First-principles data

the reaction Rh(MeCp)(chd)* → Rh(cyclo[CH2CHCHCHCHCH])(MeCp)* + H* on Rh(211) precovered with 1.7 (MeCp) per nm², 1.78 nm² cell, chd: 1,3-cyclohexadiene / RPBE//rev-vdW-DF2 (remark: an adsorbed state may be short-lived; the layer has a lower arrangement that the search missed; the barrier may be too high, as the path starts above the reactants' lowest state; the saddle has no imaginary mode on a rigid slab; DFT didn't follow the whole path; the reactant is unbound in this method, so this means little) / activation barrier relative to the adsorbed reactant: 1.96 eV
scission of surface-bound CH2CO into surface-bound CH2 and CO on Ir(100) / rev-vdW-DF2 (remark: this method missed its lab check) / activation barrier relative to the adsorbed reactant: 0.55 eV / transition-state energy referenced to the vapor-phase reactant: -1.84 eV